First-principles data

a short-circuited RuAl(110)/Hf₀.₅Zr₀.₅O₂(001)/RuAl(110) capacitor with a ferroelectric Pca2_1 film (8 cation planes thick, ordered alloy, CsCl-type RuAl strained to fit the film, abrupt single-domain model, polarization counted from cubic fluorite, with 1/2 F added for each outermost cation at its top interface, at the top electrode) was studied in PBEsol with a finer k-mesh on r2SCAN+rVV10 geometries (remark: the same calculation in r2SCAN+rVV10 missed its lab check; includes any change in the interface's bonding), where its ΔΦB for electrons (P away from electrode − P toward electrode) equals -0.55 eV.
Within LDA on r2SCAN+rVV10 geometries, a shorted capacitor of polar (Pca21) Hf0.5Zr0.5O2 (001) between N-ended TiN(111) electrodes (8 cation planes thick, ordered alloy, rock-salt TiN strained to fit the film, abrupt single-domain model, polarization counted from cubic fluorite, with 1/2 O added and 1/2 H added for each outermost cation at its top interface, at the top electrode) (remark: the same calculation in r2SCAN+rVV10 missed its lab check; an electrode reconstructed; includes any change in the interface's bonding) is found to have a ΔΦB for electrons (P away from electrode − P toward electrode) of 0.83 eV.
a short-circuited TiN(111)/ZrO₂(001)/TiN(111) capacitor with a polar Pca2_1 film and Ti-terminated electrodes (8 cation planes thick, rock-salt TiN strained to fit the film, abrupt single-domain model, polarization counted from cubic fluorite, with 1/2 O removed and 1/2 F added for each outermost cation at its top interface, at the top electrode) was studied in RPBE on r2SCAN+rVV10 geometries (remark: the same calculation in r2SCAN+rVV10 missed its lab check; a band edge is near the Fermi level in r2SCAN+rVV10, so carriers may spill into the film; electrons in the film probably pin an interface's barrier; includes any change in the interface's bonding), where its ΔΦB for electrons (P away from electrode − P toward electrode) equals 0.05 eV.
Within PBEsol on r2SCAN+rVV10 geometries, the Ru(0001)/w-Al₀.₆₇Sc₀.₃₃N(0001)/Ru(0001) junction in short circuit (8 cation planes thick, ordered alloy with zigzag chains of the rarer cation, hcp Ru strained to fit the film, abrupt single-domain model, with 2/3 N added for each outermost cation at its top interface, at the top electrode) (remark: the same calculation in r2SCAN+rVV10 missed its lab check; includes any change in the interface's bonding) is found to have a ΔΦB for electrons (P away from electrode − P toward electrode) of 0.24 eV.